According to RPBE//rev-vdW-DF2, the reaction Ru(tmm)(CO)3* → Ru(CH2C(CH)CH2)(CO)3* + H* on Ru(0001) (tmm: trimethylenemethane) has an intrinsic activation energy of the surface step, from the adsorbed reactant of 0.59 eV and an energy of the activated complex relative to the reactant in the gas phase of -0.48 eV.

According to rev-vdW-DF2, the reaction Ir(cyclo[CH2CHCHCHCHCH])* → Ir* + cyclo[CH2CHCHCHCHCH]* on Ir(211) (remark: this method missed its lab check; a lower path, on which other bonds change too, may exist) has an intrinsic activation energy of the surface step, from the adsorbed reactant of 0.89 eV.

At the rev-vdW-DF2 level, the reaction TiCpCl* → Ti(Cp)* + Cl* on Si-terminated C49-TiSi2(021) (axes a < c < b) (remark: this method missed its lab check; the surface itself rearranges; the saddle has no imaginary mode on a rigid slab; the barrier may be far too high, as the path may not begin at the reactant's lowest pose) shows an intrinsic activation energy of the surface step, from the adsorbed reactant of 0.60 eV.

At the optB88-vdW//rev-vdW-DF2 level, SiClOCH₃(ads) → SiOCH₃(ads) + Cl(ads) on Si-terminated TaSi₂(101̄2) (remark: the same calculation in rev-vdW-DF2 missed its lab check) shows an intrinsic activation energy of the surface step, from the adsorbed reactant of 0.39 eV.

At the rev-vdW-DF2 level, the reaction Ta(NH)Br3* → TaNBr3* + H* on N-terminated ε-TaN(10-11) (remark: this method missed its lab check) shows an intrinsic activation energy of the surface step, from the adsorbed reactant of 0.60 eV.

According to r²SCAN+rVV10//rev-vdW-DF2, the reaction MoF* → Mo* + F* on Si-terminated tetragonal MoSi2(112) precovered with 12.1 F per nm² (1.24 nm² of surface per periodic cell) (remark: the same calculation in rev-vdW-DF2 missed its lab check on clean surfaces' barriers; the surface itself rearranges; the barrier may be too high, as the path starts above the reactants' lowest state; the layer rearranges into a higher form than its reference, and a lower one may exist; may include a further rebuilding of the surface) has an intrinsic activation energy of the surface step, from the adsorbed reactant of 2.25 eV.

According to optB88-vdW//rev-vdW-DF2, the reaction CH2C(CH)O* → CH2C(C)O* + H* on Rh(111) (remark: the same calculation in rev-vdW-DF2 missed its lab check) has an intrinsic activation energy of the surface step, from the adsorbed reactant of 0.47 eV.

According to rev-vdW-DF2, the formation of MoOCl₄* and NH₂* from MoO(NH₂)Cl₄* on the Mo/N-terminated (001) facet of β-phase Mo₂N (remark: this method missed its lab check; the barrier may be too low, as DFT didn't follow the whole path) has an intrinsic activation energy of the surface step, from the adsorbed reactant of 0.42 eV.

At the optB88-vdW//rev-vdW-DF2 level, Ti(NH₂)F* dissociation into TiF* and NH₂* on the N/Ti-terminated TiN(100) surface (remark: the same calculation in rev-vdW-DF2 missed its lab check; the saddle is mainly another motion than the bond's breaking; the top lies below the separated reactants or products) shows an intrinsic activation energy of the surface step, from the adsorbed reactant of 1.89 eV.

At the RPBE//rev-vdW-DF2 level, the reaction cyclo[CH(O)CHCHCHCH]* → CHCHCHCH(CH)O* on Mo(111) shows an intrinsic activation energy of the surface step, from the adsorbed reactant of 1.15 eV.

According to r²SCAN+rVV10//rev-vdW-DF2, the reaction Sc(acac)3* → Sc(CH3C(O)CHC(CH2)O)(acac)2* + H* on Al/Sc-terminated Al3Sc(111) (acac: acetylacetonate) (remark: the same calculation in rev-vdW-DF2 missed its lab check) has an intrinsic activation energy of the surface step, from the adsorbed reactant of 0.69 eV and an energy of the activated complex relative to the reactant in the gas phase of -2.42 eV.

According to RPBE//rev-vdW-DF2, CH₃CCHCCH₂* → CH₃CCHCCH* + H* on Al/Ir-terminated IrAl(110) has an intrinsic activation energy of the surface step, from the adsorbed reactant of 0.56 eV.